Calculated properties

At the r2SCAN+rVV10 level, a free-standing (110) slab of tetragonal (P42/nmc) ZrO2 with 6 cation layers (orientation given for a 3.6 × 3.6 × 5.2 Å bulk cell, top and bottom each with 1 × (O exchanged for 2 F) per 26 Å²) (remark: not checked against measurements; it may have no barrier to the lower form; only metastable; the k-mesh can miss a band edge) shows an electron affinity (from the bulk band edge, face with the higher vacuum level) of 3.96 eV and an electron affinity (from the bulk band edge, face with the lower vacuum level) of 3.90 eV.